Crystal & Space group & System & Functional & Remark & Result \\
\hline
(110)-oriented K$_3$NbO$_2$S$_2$ surface & Fmm2, no. 42 & 6.9 Å thin film & r²SCAN & - & E$_{vac}$ − E$_{VBM}$ 5.43 eV \\
(001)-oriented Au$_3$CuGa$_2$ surface & Pmmn, no. 59 & 10.8 Å thin film & PET-MAD-S 1.6 (machine-learned potential) & - & specific surface energy 0.89 J m-2 \\
F$_5$K$_2$Ti & Immm, no. 71 & - & HSE & - & formation energy -3.34 eV per atom \\
CaIrSn$_3$ & I4mm, no. 107 & - & r²SCAN & - & length of lattice vector a 4.767 Å; unit-cell edge length c 11.06 Å; crystal density 7.776 g/cm^3; ⟨d$_{NN}$⟩ 2.751 Å; minimum atomic pair distance r$_{min}$ 2.522 Å \\
(001)-oriented IrSiTa surface & Pnma, no. 62 & 10.9 Å thin film & HSE12s & - & calculated electronic band gap 0.00 eV \\
(110)-oriented Pd$_4$RhTi$_5$ surface & P4/mmm, no. 123 & 8.0 Å thin film & GGA-PBEsol & - & work function 4.26 eV \\
(010)-oriented Cr$_5$V surface & Cmmm, no. 65 & 6.0 Å thin film & LDA & doubtful: it includes the strain energy of another functional's geometry & specific surface energy 3.93 J m-2 \\
MgPb$_2$S$_2$Se & I4/mmm, no. 139 & neutral $\mathrm{Pb_{i}}$ center, 30 atoms per supercell, pure elements as reference & BEEF-vdW & doubtful: it includes the strain energy of another functional's geometry & E$_f$ 2.94 eV \\